First-principles data

- (101) surface of α-cristobalite SiO<sub>2</sub> with 4.9 Q³ silanols per nm², reaction O-TaCl4* + H → O-TaCl3* + HCl (ligand's removal by a hydrogen atom; following O-H* + TaCl5 → O-TaCl4* + HCl; the grafted Ta is bonded to one O and one OH of the surface), simulation box cross-sectional area: 1.63 nm2: transition-state theory on r²SCAN+rVV10 (remark: not checked against measurements) log10 of the gas-surface reaction rate per available site (s⁻¹) at a reactant partial pressure of 1 Torr and 100 °C 5.2, log10 of the gas-surface reaction rate per available site (s⁻¹) at a reactant partial pressure of 1 Torr and 200 °C 5.3, log10 of the gas-surface reaction rate per available site (s⁻¹) at a reactant partial pressure of 1 Torr and 300 °C 5.3, log10 of the gas-surface reaction rate per available site (s⁻¹) at a reactant partial pressure of 1 Torr and 400 °C 5.4
- Sigma 3 (55-1)/(117)[1-10] asymmetrical tilt GB in HfN with the NaCl structure: r2SCAN meta-GGA (remark: not checked against measurements) work of decohesion to relaxed, pristine free surfaces 3.44 J/m^2, bulk cleavage energy on the grain boundary planes 4.51 J/m^2
- gas-phase reaction Ca(guan)2 → Ca(guan) + guan, guan: N,N'-diisopropyl-2-dimethylamidoguanidinato: PBE0-D3(BJ) (remark: not checked against measurements) BDE at 298 K 405.7 kJ mol⁻¹, ΔS<sub>rxn</sub> at 298 K and 1 bar 219 J/(mol K)
- (2×1)-reconstructed Si<sub>0.5</sub>Ge<sub>0.5</sub>(100) with each dimer atom capped by one H, reaction Si-H* + Hf(NMe2)4 → Si-Hf(NMe2)3* + HNMe2 (Hf(NMe2)4 = tetrakis(dimethylamido)hafnium), 1.22 nm² of surface per supercell: r²SCAN+rVV10 (remark: one random arrangement of the alloy) length of the new Hf-Si bond in the product 2.78 Å
- amorphous multicomponent oxide with In, Ga and Zn cations in a mole ratio of 2:2:1, Ga atom (bonded to 4 O at 1.84 to 1.86 Å), quenched sample no. 8, free of defects: r²SCAN with semicore states (remark: such values missed their lab check; a learned potential made the glass) ⁷¹Ga C_Q 14.7 MHz
- clean Rh(111), Ga atom (in CH3Ga; bonded to C, and to 3 Rh of the surface) of reacted GaMe3 (split into CH3Ga (on Rh) and 2 × CH3 (on Rh)), adsorbed at a surface density of 1.01 × 10¹⁴ per cm²: RPBE ΔSCF on r²SCAN+rVV10 geometries (remark: its lab check passed, but had no case like this; its calibration, in a metal, may not carry over; other products may be lower) Ga 2p3/2 core-level binding energy relative to E<sub>F</sub> (calibrated against one experimental peak) 1116.12 eV
- amorphous HfO<sub>2</sub> with a starting OH coverage of 6.7 nm⁻² and an adsorbed HCl loading of 5.0 nm⁻², removal of one surface atom as HfCl4(g), periodic surface cell, 1.20 nm² in area: HSE06//r²SCAN+rVV10 (remark: not checked against measurements; a rebuilt layer, which a real surface needn't reach; an upper bound; one patch of a glass that a learned potential made) energy of removal at the most favourable site found, using surface ligands where any are needed 3.68 eV
- gaseous MnCp2: r²SCAN-D4//PBE0-D3(BJ) (remark: a ground state's spin is unsure) energy of the doublet relative to the sextet -23.6 kJ/mol